crystal & space group & method & result \\
\hline
orthorhombic CaCuZn & Imm2 & r2SCAN meta-GGA & 3d orbital population per Cu atom (occupied states) 9.9; DOS-weighted average of E − EF over occupied Cu 3d states -2.97 eV; 3d orbital population per Zn atom (occupied states) 10; DOS-weighted average of E − EF over occupied Zn 3d states -7.38 eV \\
Sc5Se7 & C2/m & r2SCAN meta-GGA & calculated energy band gap 0.00 eV \\
rhombohedral Y₂PdZn₁₆ & R3m & r2SCAN meta-GGA & Y 4d projected DOS at the Fermi level (states/eV per Y atom) 1.03; Pd 4d projected DOS at the Fermi level (states/eV per Pd atom) 0.18; Zn 3d projected DOS at the Fermi level (states/eV per Zn atom) 0.008 \\
Cs3MnF6 & I4/mmm & r²SCAN+U & mh* (ab plane) 17 m₀; c-axis hole effective mass 1.0 m₀ \\
monoclinic Ni₃Ru₂Ir₄ & C2/m & r2SCAN meta-GGA & intensity reflection coefficient at 450 nm 74 %; intensity reflection coefficient at 550 nm 76 %; intensity reflection coefficient at 633 nm 77 %; intensity reflection coefficient at 650 nm 77 % \\
tetragonal VNiSb & P4/nmm & r2SCAN meta-GGA & nearest-neighbour bond length d(Ni–Sb) 2.60 angstrom; nearest-neighbour bond length d(V–Ni) 2.65 angstrom \\
Bi2Fe2Al2O9 & Pbam & r²SCAN+U & spacing between the uppermost valence band and the next one of like spin 0.00 eV \\
orthorhombic PbYCuSe₂S & Cmcm & r2SCAN meta-GGA & ΔE(VB1–VB2) 0.00 eV \\
tetragonal ScNbFeRu & P4mm & r2SCAN meta-GGA & atomic volume 15.5 A^3/atom \\
orthorhombic CaIr₂Al₅ & Immm & r2SCAN meta-GGA & real part of the relative permittivity at 633 nm -5.6; imaginary relative permittivity (2nk) at 633 nm 13 \\
tetragonal Cs₂MgF₄ & I4/mmm & r2SCAN meta-GGA & average Bader charge of Cs 0.90 e; average Bader charge of Mg 1.79 e; average Bader charge of F -0.90 e \\
hexagonal V₆Ga₂P & P6̄2m & r2SCAN meta-GGA & ωp 1.86 eV; root-mean-square Fermi velocity 1.78 ×10⁵ m/s; ρλ 27.8 ×10⁻¹⁶ Ω m²; minimum plasma frequency 1.80 eV; Drude plasma energy (maximum over directions) 1.89 eV; ρλ along the most favorable axis 27.0 ×10⁻¹⁶ Ω m² \\